DFT results

According to r²SCAN+U, Cu3B6O12·H2O [Fdd2] has a formation energy of -2.02 eV atom⁻¹.